{"formula": "ordered GeS0.75Se0.25", "sg": "I4/mmm", "xc": "r2SCAN50+SOC", "computed band-gap energy [eV]": 1.23}
{"formula": "ordered ZnSe0.5Te0.5", "sg": "Pmmn", "xc": "hybrid DFT (HSE06)", "computed band-gap energy [eV]": 0.00, "measured": "ZnSe0.5Te0.5 (alloy, F-43m): band gap = 2.12 eV"}
{"formula": "Hf2SiO", "sg": "P6_3/mmc", "case": "+1% biaxial strain in the (0001) plane", "xc": "hybrid DFT (HSE06)", "computed band-gap energy [eV]": 0.00}
{"formula": "GaPSe3Te", "sg": "P1", "xc": "DFT (PBEsol)", "computed band-gap energy [eV]": 0.73}